{"compound": "GaIn3As4 structure under an imposed strain of −1.15%", "method": "golden rule on k·p from HSE with spin-orbit coupling, exact exchange interpolated by composition", "radiative coefficient B [10⁻¹⁰ cm³/s]": 0.704}
{"compound": "AlIn3Sb4 at +1.6% strain", "method": "golden rule on k·p from HSE with spin-orbit coupling, exact exchange interpolated by composition", "radiative coefficient B [10⁻¹⁰ cm³/s]": 1.41}